Calculated properties

At the r2SCAN+rVV10 level, a Ta dopant on a vanadium site (site 2 of 3) in V3RuNi3Si5 (space group R3m) (substituted fraction x = 1/9) (remark: doubtful: it includes the strain energy of another functional's geometry) shows a substitution energy of 0.01 eV.

According to r²SCAN, Y2OsNiGe4 (space group Pm) has a unit-cell edge length a of 4.145 angstrom, a b-axis length of 4.236 angstrom, a c-axis lattice parameter of 8.703 angstrom, a density ρ of 8.020 g/cm^3, an average nearest-neighbour interatomic distance of 2.535 angstrom and an average distance d_avg from Ge to the 3 nearest atoms of 2.434 angstrom.

According to r²SCAN, a (110) film of TiRuRhZn (about 8 Å thick, with Ir for the outermost Rh) has a mean density of states in a window of roughly ±0.2 eV centred on EF of 0.580 states/eV per atom.

At the r²SCAN level, a neutral Sn vacancy in MnSn2SbO8 (space group Cmmm) (24-atom cell) shows a mean density of states in a window of roughly ±0.4 eV centred on EF of 0.275 states/eV per atom, a spin polarization near EF of 64.91 %, a total spin moment ms of the cell of 4.002 μ_B and a maximum local spin moment of 2.566 μ_B.

At the r2SCAN+SOC level, a Ta dopant on an In site (6-fold site) in Ni2In3 (space group P-3m1) (substituted fraction x = 1/18) shows a mean density of states in a window of roughly ±0.4 eV centred on EF of 0.363 states/eV per atom.

According to EV93, the (010) surface of LuSeO3Cl (space group Pnma) (10.2 Å film) has an E_vac − E_VBM of 6.89 eV.

At the r2SCAN+D3(BJ) level, a sheet of Hf2NbTe2 (space group I4/mmm) (2 layers) shows an average nearest-neighbour interatomic distance of 2.938 angstrom, a vertical distance between the top and bottom atoms of 14.96 angstrom and an average spacing between neighboring layers of 8.998 angstrom.

According to SCAN, a N dopant on a C site (site 2 of 5) in SnSi4C5 (space group Cm) (substituted fraction x = 1/15) (remark: doubtful: it includes the strain energy of another functional's geometry) has a substitution energy of -0.19 eV.

At the r²SCAN level, a Pb dopant on a Li site in Na2Li2RuO4 (space group C2/m) (substituted fraction x = 1/6) (remark: not the ground state) shows a unit-cell edge length a of 10.65 angstrom, a b-axis length of 3.171 angstrom, a c-axis lattice parameter of 7.519 angstrom, an average distance from the impurity site to the 4 nearest atoms of 2.248 angstrom and a relative variation of the volume per atom of 6.495 %.

According to GGA-PBEsol, TiPt2Cu(110) (space group P4/mmm) (11.4 Å thin film) has a surface energy σ of 1.61 J m⁻².

According to HISS, Sn2GeSe3(11-20) (space group P3m1) (8.2 Å thin film) has an E_vac − E_VBM of 5.17 eV.

According to r²SCAN, Pt4Cu5(100) (space group I4/mmm) (7.9 Å thin film) has a surface energy σ of 2.01 J m⁻².

According to r2SCAN+SOC, Mg2Sc2Au3Zn (space group P-4m2) has a mean density of states in a window of roughly ±0.4 eV centred on EF of 0.455 states/eV per atom.

At the HSE06 level, a neutral O-site vacancy (4-fold site) in lanthanum lutetium oxide (space group P6_3/mmc) (supercell size: 30 atoms) shows a calculated largest gap near EF of 3.608 eV and a calculated electronic gap between occupied and empty levels of 0.873 eV. Measurements on undoped LaLuO3 (perovskite, Pnma) find an optical gap of 5.6 eV.

At the r2SCAN+rVV10 level, La2PtSn2(010) (space group C2/m) (9.3 Å thin film) shows a work function Φ of 3.56 eV.

According to r²SCAN, an As dopant on a Sb site in Fr5AgSb2 (space group R-3m) (substituted fraction x = 1/8) has a unit-cell edge length a of 6.603 angstrom, a c-axis lattice parameter of 30.67 angstrom, an average distance from the dopant site to its nearest neighbor of 2.514 angstrom and a relative variation of the volume per atom of -1.456 %.